Computed values

Within r2SCAN+rVV10, the reaction MoCl5 → MoCl4* + Cl* at a full inhibitor layer of 1,2-ethanedithiol (bound by ethanedithiol → C2H5S2* + ½ H2; 3.4 per nm²) on clean tungsten (110) surface (1.48 nm² supercell) (remark: may include the layer's own decomposition; other bonds change too; the inhibitors move aside, over an unknown barrier) is found to have a Bader charge of the reacting Cl atom at the transition state of -0.61 e.
Within r2SCAN+rVV10, the reaction Cl* + Hf(OtBu)4 → OtBu* + HfCl(OtBu)3 (Hf(OtBu)4 = tetrakis(tert-butoxo)hafnium) on chlorinated m-HfO2(-111) (2.3 terminal Cl/nm², 6.9 bridging Cl/nm²) (1.31 nm² supercell) (remark: crowded by its periodic images; includes the strain of a crowded layer) is found to have a Bader charge of the reacting Cl atom at the transition state of -0.72 e and a Bader charge of the reacting O atom at the transition state of -1.20 e.
Within r2SCAN+rVV10, the reaction Mo(PhEt)2 → Mo(PhEt)* + PhEt (Mo(PhEt)2 = bis(ethylbenzene)molybdenum) on (101) surface of α-cristobalite SiO2 with an areal chlorine density of 4.9 nm⁻² (1.63 nm² supercell) is found to have a Bader charge of the reacting Cl atom at the transition state of -0.81 e and a Bader charge of the reacting Mo atom at the transition state of 0.93 e.